Simulation summary

[DFT (r2SCAN)] AuCr₄S₈ (space group F4̄3m): interband imaginary permittivity ε″ at 0.5 eV = 34, interband imaginary permittivity ε″ at 0.75 eV = 23, interband imaginary permittivity ε″ at 1 eV = 11, interband imaginary permittivity ε″ at 1.25 eV = 4.2, interband imaginary permittivity ε″ at 1.5 eV = 5.2, interband imaginary permittivity ε″ at 2 eV = 3.8
[DFT (r2SCAN)] K2PuF6 (space group Immm): hole effective density of states (Nv) at room temperature = 9e+20 cm⁻³, VB1–VB2 splitting in the spin channel of the VBM = 0.29 eV, energy separation between the spin-up and spin-down valence-band maxima = 2.04 eV
[r²SCAN+rVV10] Li₂BaTiSe₄ (space group I4̄2m): Vzz at the Li nucleus = 0.164 ×10²¹ V/m², (Vxx − Vyy)/Vzz at the Li site = 0.00, Li quadrupolar coupling constant CQ (absolute value) = 0.159 MHz, highest NQR transition frequency for Li = 0.079 MHz, Vzz at the Ba nucleus = -2.42 ×10²¹ V/m², (Vxx − Vyy)/Vzz at the Ba site = 0.00
[DFT (r2SCAN)] Ni₄Au₂Si₇ (space group C2/m): elastic stiffness C46 = -17.0 GPa
[r²SCAN+rVV10] C10H15Cl2CrO (space group P-1): formation enthalpy = -0.30 eV per atom
[DFT (r2SCAN)] Ca₂MnPt₄Ga₃ (space group P4̄m2): Mn-projected spin moment magnitude from a calculation with spin-orbit coupling = 3.96 μB
[r²SCAN+U] CuV₃(PO₄)₄ (space group Pm): modulus of rigidity = 46.9 GPa, tensile modulus = 110 GPa, Poisson's ratio = 0.18, calculated density = 3.60 g/cm^3, bulk modulus = 56.7 GPa, elastic anisotropy (universal index) = 1.0
[r²SCAN+rVV10 shifted to the HSE06 gap] NaScTe4 (space group P4/nbm): calculated blueshift of the absorption onset from the bandgap = 1.27 eV, direct absorption onset at α = 10 μm⁻¹ = 1.77 eV, ideal solar cell efficiency for a 0.5 μm thick absorber with direct absorption only = 2.0 %
[r²SCAN+U+rVV10] Cu₂NpI₆ (space group C2/m): EF-referenced center of mass of the occupied I 5p partial DOS = -2.32 eV
[r²SCAN+U] NaCu₂MnCl₆ (space group C2/c): closest Cu–Cl contact distance = 2.27 Å, closest Mn–Cl contact distance = 2.45 Å, closest Na–Cl contact distance = 2.73 Å
[DFT (r2SCAN)] Ti₃Fe (space group Cmcm): average volume of titanium atoms by Bader partitioning = 13.9 Å3, average volume of iron atoms by Bader partitioning = 20.9 Å3
[r²SCAN+rVV10] C₂₅H₃₂N₂O₇ (space group P1): electron occupation of the 2p subshell per nitrogen atom = 3.3, VBM-referenced center of mass of the occupied N 2p partial DOS = -4.51 eV